Simulation summary

The point defect Tb_Sr in Sr₂TbAlSe₅ (space group Cmc2₁, #36) (Wyckoff site 4a, x = 0, y = 0.12, z = 0.36) was studied in r2SCAN+rVV10 with HSE06 band edges (remark: further charges may be stable; 4f levels left out), where its transition level above valence band (+1/0) equals 2.42 eV and its transition level below conduction band (+1/0) equals 0.04 eV.

Within DD-RSH-CAM, the point defect Ti_Si in Si₂ON₂ (space group Cmc2₁, #36) is found to have an emission width at 300 K (hole capture at charge -1) of 0.82 eV.

the Ca₄YIn₅ (001) surface (space group P4/mmm, #123) (terminated by In over Y and, on the other side, terminated by Ca over In, Ca, In, Ca, In and Ca) was studied in r²SCAN, where its mean surface energy equals 0.87 J/m² and its mean tensile surface stress averaged over directions equals 0.6 N/m.

The point defect V_O (q = 0) in eulytine (Bi₄Si₃O₁₂) (at the O-rich extreme) was studied in r²SCAN, where its unrelaxed formation energy equals 5.51 eV and its change of net moment equals 0.0 μB.

Within r²SCAN, the C49 ZrSi₂ (001) surface (terminated by ZrSi₂ over ZrSi₂) is found to have a surface energy of 1.53 J/m2.

The point defect S_O in α-Sr₃(PO₄)₂ (Wyckoff position 6c at (0, 0, 0.33)) was studied in DD-RSH-CAM, where its transition level above valence band (+2/0) equals 3.08 eV, its transition level below conduction band (+2/0) equals 6.50 eV, its transition level above valence band (0/-2) equals 7.93 eV and its transition level below conduction band (0/-2) equals 1.65 eV.

The (Zn_Zr + Zr_Zn) defect complex in wurtsalt ZnZrN₂ (charge: 0) was studied in r²SCAN, where its energy to exchange two nearby atoms equals 1.24 eV.

the Hf₃Ge₂ (110) surface (space group P4/mbm, #127) (terminated by a half-occupied layer of Hf₂Ge₂ over Ge) was studied in r²SCAN, where its tensile surface stress averaged over directions equals 1.7 N/m.

Within r2SCAN+rVV10 with HSE06 band edges, the point defect V_Sn in kesterite AgCuZnSnSe₄ (in the growth regime where the defect forms most readily) (remark: further charges may be stable) is found to have a formation energy with Fermi level in mid gap of 2.73 eV.

Within r2SCAN+rVV10, PdTe2 (space group P-3m1) is found to have an exfoliation energy of 39.0 meV/Å², an exfoliation energy of 185 meV/atom and a layer ionisation energy of 4.73 eV.

the TlCrO₃ (100) surface (space group Pnma, #62) (terminated by 2 O over TlO) was studied in r2SCAN+U, where its filled surface states above valence top equals 0.17 eV and its tensile surface stress averaged over directions equals 1.0 N/m.

The point defect Si_Sb in CsSbF₆ (space group R-3, #148) was studied in DD-RSH-CAM, where its transition level above valence band (+1/0) equals 5.13 eV, its transition level below conduction band (+1/0) equals 7.29 eV, its transition level above valence band (0/-1) equals 5.84 eV and its transition level below conduction band (0/-1) equals 6.58 eV.

O vacancy in Y4Ti3GeO14 (space group R-3m) (site 18h at 0.13 0.87 0.44, in the growth that favours it most) was studied in r2SCAN with HSE06 band edges (remark: further charges may be stable), where its formation energy with Fermi level in mid gap equals -0.40 eV.

The point defect Sn_In in InF₃ (space group R-3c, #167) was studied in r2SCAN with HSE06 band edges (remark: further charges may be stable), where its unpaired electrons (charge +1) equals 0.00 and its unpaired electrons (charge 0) equals 1.

Within HSE, the HfZrSe₄ (100) surface (space group C2/m, #12) (terminated by 2 Se over HfZr, from the bulk band edges) is found to have an ionization energy of 6.08 eV.

Within DD-RSH-CAM, Br on S's site in ZrP2S6 (space group P42/m) (site 8k at 0.21 0.31 0.18) (remark: further charges may be stable) is found to have a transition level above valence band (+1/-1) of 2.08 eV and a transition level below conduction band (+1/-1) of 0.95 eV.

The point defect Zr_Pr in cuspidine-type Pr₄Ga₂O₉ (Wyck. 4e, frac. coords 0.47 0.59 0.19, defect's lowest-energy growth limit) was studied in r2SCAN with HSE06 band edges, where its formation energy with Fermi level in mid gap equals 0.02 eV.

the SrCaSnN (010) surface (space group Cmcm, #63) (terminated by Sr over N) was studied in r²SCAN, where its work function equals 2.81 eV.

Within HSE, V_W–Mo_W in 2H-WS₂ (remark: another spin is within 0.1 eV) is found to have a net spin moment (charge -2) of 2 μB.

Within r2SCAN with HSE06 band edges, the point defect Gd_Ca in double perovskite Ca₂MgWO₆ (remark: further charges may be stable; Its formation energy is below zero at every Fermi level, so either the crystal takes up this defect in bulk, or a competing phase that would limit it isn't listed, or that is only the error of Gd's chemical potential) is found to have an emission width at 300 K (hole capture at charge 0) of 0.68 eV.

Within r2SCAN+rVV10, the PbSn₃Te₄ (100) surface (space group Pm-3m, #221) (terminated by Sn₂Te₂ over PbSnTe₂ and, on the other side, terminated by PbSnTe₂ over Sn₂Te₂) is found to have a mean surface energy of 0.34 J/m² and a mean tensile surface stress averaged over directions of -0.1 N/m.

The point defect C_As in BeSiAsP (space group I2₁2₁2₁, #24) (in the growth regime where the defect forms most readily) was studied in r2SCAN with HSE06 band edges, where its formation energy with Fermi level in mid gap equals 1.60 eV.

Within r2SCAN+rVV10 with HSE06 band edges, the point defect Hᵢ in K₃Ag₃As₂ (space group R-3m, #166) is found to have a transition level above valence band (+1/-1) of 1.20 eV and a transition level below conduction band (+1/-1) of 0.44 eV.

Mg vacancy in MgB2C2 (space group Cmce) (site 8f at 0 0.22 0.49, in the growth that favours it most) was studied in r2SCAN with HSE06 band edges, where its formation energy with Fermi level in mid gap equals 1.73 eV.